Computed values

Formula & Space group & Functional & Result \\
\hline
Ta3Si4 & I4/mmm & PBEsol & energy of formation -0.44 eV/atom \\
ZrSnTe4 & P3m1 & rVV10 & bulk modulus 28 GPa \\
WNbS2Se2 & P-6m2 & rVV10 & lowest optical phonon at the zone centre (negative if imaginary) 21.07 cm⁻¹ \\
B2CTe & I-42d & MN12-L & calculated band gap 0.60 eV \\